Cu₂CdP₈ (space group C2/c, #15) was studied in r2SCAN+rVV10, where its net magnetization equals 0.0 μB per atom.